Simulation summary

LDA gives the La-Y-Rh-Sn compound LaYRh6Sn4 [P6/mmm, no. 191] (remark: doubtful) a DOS within ~0.4 eV of EF of 0.383 states/eV per atom.
PW91 gives copper aluminum chromium sulfide (CuAlCr4S8) [F-43m, no. 216] (+2% (111) biaxial strain) (remark: doubtful) a DOS within ~0.4 eV of EF of 0.090 states/eV per atom and a spin polarisation in the vicinity of the Fermi level of 28.72 %.
r²SCAN+D3(BJ) predicts that covellite copper(II) sulfide (under uniaxial strain of +3.6% in the [0001] direction) has a DOS within ~0.4 eV of EF of 0.281 states/eV per atom, a total energy per atom referenced to zero strain of 10.67 meV per atom and a σ_uniaxial (tensile > 0) of 5.787 GPa.
PBEsol predicts that zirconium tantalum cobalt silicide (Zr2TaCo2Si3) [Cmc21, no. 36] (+1.6% equibiaxial strain in (001), other strain components zero) has a DOS within ~0.4 eV of EF of 0.660 states/eV per atom, a total energy per atom referenced to zero strain of 10.46 meV per atom and a mean in-plane stress (negative in compression) of 6.870 GPa.